We ran r²SCAN+rVV10 on monoclinic SrP2S6 in C2/c and found that its mean Bader effective charge QB of Sr is 1.60 e, its mean Bader effective charge QB of P is 1.68 e and its mean Bader effective charge QB of S is -0.83 e.

We ran HSE06 on MgGe2Te3 in Immm and found that its computed electronic band gap is 0.45 eV.

When orthorhombic PdTe2 in Pnma is calculated with r²SCAN+rVV10, the CIELAB lightness L* is 86, the CIE 1976 a* coordinate is 0.00, the b* value is 2 and the CIELAB chroma C* is 3.

When tetragonal Ti2Co5AlB2 in P4/mbm is calculated with r²SCAN, the net magnetization is 0.16 T and the spin polarization at the Fermi level is 72 %.

When tetragonal Ag2TiF6 in P4_2/mnm is calculated with r²SCAN shifted to the HSE06 gap, the photon energy hν at the 1 per micron onset of direct absorption is 4.23 eV, the computed absorption onset energy minus bandgap is 0.01 eV, the photon energy hν at the 10 per micron onset of direct absorption is 4.37 eV, the linear absorption coefficient (direct transitions, 589 nm) is 0.00 per μm and the ideal solar cell efficiency for a 0.5 μm thick absorber with direct absorption only is 0.0 %.

When tetragonal WPd12Ga3 in P4/mmm is calculated with r²SCAN, the imaginary dielectric function ε2 (interband only) at 3 eV is 18 and the imaginary dielectric function ε2 (interband only) at 5 eV is 6.3.

We ran r²SCAN+U on orthorhombic MnPt3O6 in Cmmm and found that its C44 is 37.0 GPa, its C55 is 62.9 GPa and its C66 is 120 GPa.

We ran r²SCAN on rhombohedral CoPd12Cu6 in R-3 and found that its modulus of the copper nuclear quadrupole coupling e²Qq/h is 3.19 MHz and its highest NQR transition frequency for Cu is 1.84 MHz.

We ran r²SCAN on Y3Au4Al4 in Immm and found that its mean Bader atomic volume of yttrium is 15.6 Å³, its mean Bader atomic volume of gold is 33.8 Å³ and its mean Bader atomic volume of aluminum is 9.5 Å³.

We ran r²SCAN+rVV10 on monoclinic La4GeSb2Se in P2/m and found that its reflectance (λ = 450 nm) is 34 %, its reflectance (λ = 550 nm) is 33 %, its reflectance (λ = 633 nm) is 33 % and its reflectance (λ = 650 nm) is 33 %.

When orthorhombic Zn5Ga2Al in Pbam is calculated with r²SCAN, the mean Bader effective charge QB of Zn is -0.04 e, the mean Bader effective charge QB of Ga is -0.29 e and the mean Bader effective charge QB of Al is 0.76 e.

When Ba2CaCeGd2Cu2Ti2O14 in P4mm is calculated with r²SCAN+U, the Ba 5p orbital occupancy per atom is 5.9, the centroid of the occupied Ba 5p PDOS (E_VBM = 0) is -11.51 eV, the Ce 5d orbital occupancy per atom is 1.4, the centroid of the occupied Ce 5d PDOS (E_VBM = 0) is -3.81 eV, the Ce 4f orbital occupancy per atom is 0.9 and the centroid of the occupied Ce 4f PDOS (E_VBM = 0) is -2.27 eV.

We ran r²SCAN+rVV10 on rhombohedral PbBi6Te10 in R-3m and found that its me* is 0.24 m₀.

When orthorhombic Ag2PdO2 in Immm is calculated with GW (G0W0 from HSE06), the computed electronic band gap is 1.32 eV.

When hexagonal La2NiGe3 in P6/mmm is calculated with r²SCAN, the mean Bader atomic volume of lanthanum is 22.8 Å³, the mean Bader atomic volume of nickel is 18.1 Å³ and the mean Bader atomic volume of germanium is 23.2 Å³.

We ran r²SCAN shifted to the HSE06 gap on monoclinic Sr2EuPaO6 in C2/m and found that its static refractive index n(0) is 1.87, its high-frequency relative permittivity is 3.51, its refractive index n (λ = 589 nm) is 1.91, its long-wavelength birefringence is 0.046, its double refraction for 589 nm light is 0.055 and its Abbe number Vd is 34.

When orthorhombic Y3Ga2Si3 in Cmcm is calculated with r²SCAN, the ρλ along the worst axis is 34.1 ×10⁻¹⁶ Ω m².

When Sr2Cu2HfS5 in C2/m is calculated with HSE06, the computed Eg (direct) is 1.33 eV, the computed energy gap including spin-orbit interaction is 1.06 eV and the computed smallest direct gap including spin–orbit coupling (SOC) is 1.33 eV.

We ran r²SCAN on monoclinic Ba2CuAu6In in C2/m and found that its formation enthalpy is -0.50 eV per atom.

We ran r²SCAN on IrSbTe in P21/c and found that its mean Bader atomic volume of iridium is 21.5 Å³, its mean Bader atomic volume of antimony is 22.4 Å³ and its mean Bader atomic volume of tellurium is 25.8 Å³.

We ran r²SCAN on orthorhombic Sr2CaTi3O9 in Fmm2 and found that its distance between the nearest titanium and oxygen atoms is 1.91 Å, its distance between the nearest calcium and oxygen atoms is 2.44 Å and its distance between the nearest strontium and oxygen atoms is 2.54 Å.

We ran r²SCAN on tetragonal Mn2Co2IrPtAl2 in P-4m2 and found that its bulk modulus K is 193 GPa.

We ran r²SCAN+rVV10 on Cs4La3SmSe8 in R-3m and found that its E above hull is 3 meV atom⁻¹ and its ρ is 5.11 g/cm³.

When hexagonal HfTi2 in P-62m is calculated with r²SCAN, the density of states at the Fermi level is 0.77 per eV per atom.